tetragonal LiBF₄ (I4₁/amd, no. 141) by HSE => theoretical direct band gap 11.58 eV
monoclinic RbSbBr₂F₂ (P2₁/m, no. 11) by HSE => theoretical direct band gap 4.49 eV